DFT results

Crystal	Symmetry	Method	Remark	Result
orthorhombic Cs1 Sm1 Te3 Zn1	Cmcm, No. 63	r2SCAN+rVV10 shifted to the HSE06 gap	-	refractive index na at 589 nm 3.06; real part of the refractive index for E ∥ b at 589 nm 2.65; refractive index nc at 589 nm 2.91
Sc4RuPt2	R-3m	r²SCAN	metallic, and in good metals electrons carry most of the heat	K/G 2.34; compressional wave velocity 4.80 km s⁻¹; transverse speed of sound 2.51 km s⁻¹; average speed of sound 2.80 km s⁻¹; ΘD 312 K; minimum lattice contribution to the thermal conductivity 0.76 W/m·K
triclinic Cl1 Cu1 Nb1 O3	P1̄, No. 2	r2SCAN+U	-	dNN(Nb–O) 1.77 Å; dNN(Cu–O) 1.91 Å; dNN(Cu–Cl) 2.29 Å
monoclinic Br8 Cs1 Mn1 Tl2	P2/m, No. 10	r2SCAN+U+rVV10	-	Fermi-level density of states g(EF) in the presence of SOC 0.22 per eV per atom